Simulation summary

fluorine-covered α-cristobalite SiO2(101) at 4.9 F atoms/nm², etch step (*O)SiF3 + CF2(g) → SiF3-CF2-*O (CF2 inserting into the Si-O back bond; once the site has reacted with 2 HF), 1.63 nm² supercell by transition-state theory on HSE06-D3(BJ)//r2SCAN+rVV10 with a CCSD(T) cluster correction (remark: r2SCAN+rVV10 missed its lab check on barriers) -> log10 of the forward rate per vacant site (s⁻¹) from the gas at a reactant partial pressure of 1 Torr and 25 °C -15.9, log10 of the forward rate per vacant site (s⁻¹) from the gas at a reactant partial pressure of 1 Torr and 250 °C -8.9, log10 of the forward rate per vacant site (s⁻¹) from the gas at a reactant partial pressure of 1 Torr and 600 °C -5.1, common logarithm of the rate coefficient in s⁻¹ for crossing the barrier from the adsorbed state at 25 °C -11.5, common logarithm of the rate coefficient in s⁻¹ for crossing the barrier from the adsorbed state at 250 °C -2.0, common logarithm of the rate coefficient in s⁻¹ for crossing the barrier from the adsorbed state at 600 °C 3.1
TaNiTe2 (Pmna), r2SCAN structure, axes c < b < a by HSE06 + Boltzmann transport with a constant mean free path (remark: the same calculation in r2SCAN missed its lab check; without dispersion, so weakly bound layers or chains may lie too far apart; so anisotropic that a polycrystal's value can lie far from the mean) -> Hall carrier concentration nH at 295 K (from the magnitude of the mean RH) 0.726 ×10²² cm⁻³, Hall mobility at 295 K divided by the mean free path in nm 2.12 cm²/Vs
bare Ru(0001), full inhibitor layer of methanethiol (bound by MeSH → CH3S* + ½ H2), 1.57 nm² cell, 6.3 molecules per nm² by r2SCAN+rVV10 (remark: this method missed its lab check on layers' densities and losses) -> mean reaction energy per molecule -2.10 eV, re-adsorption reaction energy of the least strongly bound molecule -1.60 eV
O vacancy near the Al2O3/Ga-terminated GaAs(001) interface, 0.1 Å into the amorphous Al2O3 from interface 1, the upper cation-terminated (001) face of GaAs against Al2O3, total charge +1, reaction: H in the O vacancy → the vacancy + H on a nearby anion by HSE06 (remark: one path at one site in one model; the products have a lower arrangement; not checked against measurements) -> ETS − EFS 0.51 eV, reaction energy ΔEr (EFS − EIS) 0.93 eV
the reaction SiCl3N(CH3)2* → SiCl2N(CH3)2* + Cl* on Si-terminated MnP-type RhSi(011) (axes b < a < c) by RPBE//rev-vdW-DF2 -> apparent activation barrier, referenced to the gas-phase reactant 0.99 eV
the aqueous cleavage of the Si-N bond of Si(NH2)3-NHSi(OH)3 (a cluster model of silicon nitride) by F⁻, 3 further explicit waters, etchant at 1 mol/L, associative path by ωB97M-V/C-PCM//B3LYP-D4 (remark: this method missed its lab check) -> G(reactant complex) − G(separated reactants) at 25 °C 21.2 kJ/mol, free energy of the Si–F bond-forming transition state TS1 relative to the isolated reactants at 25 °C 51.0 kJ/mol, Gibbs free energy of the first intermediate (adduct) relative to the separated reactants at 25 °C 41.8 kJ/mol, free energy of intermediate 2 (an adduct) with respect to the isolated reactants at 25 °C 5.9 kJ/mol, ΔG(separated reactants → H-transfer TS3) at 25 °C 54.0 kJ/mol, G_rel of the 3rd intermediate (adduct, T = 25 °C, zero at isolated reactants) 44.0 kJ/mol
interstitial H in amorphous InGaZnO4 (cooled at 3 K/ps) by HISS (remark: a learned potential made the glass; the activation energy is too high, to judge by measurements) -> σEm,LR over samples, from the deepest site, q = +1 0.22 eV
amorphous silicon oxycarbide with 9% C and no H (modelled as Si42C10O64), reaction Si-C + HF → Si-F + H-C of one molecule with one Si-C bond, at one 1.98 Å bond picked for a low product, with the attacked Si bonded to 3 O and 1 C, and the leaving C to 4 Si at angles of 108°, 108° and 120° to the bond, in the product by r2SCAN+rVV10 (remark: the glass is a bond-switching model) -> Si–C distance (attacked atom to leaving atom) 3.95 angstrom, interatomic distance from the attacked Si center to the F of the reacting molecule 1.60 angstrom, distance of the transferred hydrogen atom from the molecule's fluorine atom 3.86 angstrom, distance d(C–H) between the leaving and transferred atoms 1.10 angstrom
O-vacancy defect near the interface of an amorphous HfO2 film on amorphous InGa3Zn2O8, 3.0 Å from interface 2 in a-HfO2, coordinated by 3 Hf by HSE06 (remark: one site in one model; one charge is only metastable; this method missed its lab check) -> vertical defect level above the valence band edge of amorphous InGa3Zn2O8, charge state 0 to +1 2.69 eV, reorganisation energy released in charge state +1 after vertical charge transition from 0 1.06 eV, configuration-coordinate difference ΔQ between the +1 and 0 charge states 7.1 amu^½ Å
ditantalum silicide (I4/mcm), randomly distributed substitutional Si on Ta sites, 9% of Ta sites, equivalent to 6.2 per 100 total lattice sites by LDA on PBEsol geometries -> DOS at EF 0.56 states/(eV atom)
the reactant complex of the gas-phase ligand exchange MoO2Cl2 + SiH3N(CH3)2 → MoO2(N(CH3)2)Cl + SiH3Cl, singlet by PW6B95-D3(BJ)//ωB97X-D3(BJ) (remark: not checked against measurements) -> H_rel (298 K, separated reactants as zero) -59.6 kJ/mol
clean (110) surface of molybdenum, reaction Mo(MeCp)(CO)2(NO) → O* + C8H7MoNO2* (Mo(MeCp)(CO)2(NO) = dicarbonyl(methylcyclopentadienyl)(nitrosyl)molybdenum) at a full inhibitor layer of acetylacetone (enol) (bound by Hacac → C5H7O2* + ½ H2; 3.3 per nm²), 1.54 nm² surface unit cell by optB88-vdW//r2SCAN+rVV10 (remark: not checked against measurements; a higher saddle may lie on the way; the inhibitors move aside, over an unknown barrier) -> ETS relative to the separated reactants 1.71 eV, reaction barrier from the adsorbed state 2.48 eV, shift of the transition-state energy by the inhibitor, inhibited less uninhibited surface, each at its best site 7.69 eV
Si(001)-(2×1):H surface, apart from the reacting sites, reaction GeH2(g) → GeH2* (addition to dangling bonds; the Ge atom bridges the two sites) at the two atoms of one dimer (bare Si and bare Si), surface cell area 2.36 nm² by r2SCAN+rVV10 (remark: one of the step's bonds has already formed) -> zero-point energy correction to the adsorption energy before reaction 0.10 eV
a-InGaZnO (In:Ga:Zn = 3:1:2) with one O atom replaced by N, at an O site with original In–O bond lengths of 2.07, 2.13 and 2.15 Å, EF at the CBM, referenced to ½N2 and ½O2 by HSE06 (remark: a learned potential made the glass; not checked against measurements, and a related check on crystals missed; one site in one model; includes a lasting rearrangement of the glass) -> E_f (q = +1) 5.14 eV
MeSH adsorbed on hydroxylated monoclinic ZrO2(-111), with 4.5 bridging OH per nm², undissociated, 0.75 molecules/nm² by RPBE-D3//r2SCAN+rVV10 (remark: not checked against measurements; at best metastable, as a reacted form is lower in r2SCAN+rVV10) -> electronic adsorption energy ΔE_ads, exothermic negative -0.76 eV
substrate-free HfO2 film 6 cation layers thick, cut parallel to the (010) plane of the monoclinic P21/c crystal, unpassivated by r2SCAN+rVV10 (remark: the same calculation in HSE06 missed its lab check; the k-mesh can miss a band edge) -> ionization energy (IE) from the bulk VBM to the mean vacuum level of the two faces 8.27 eV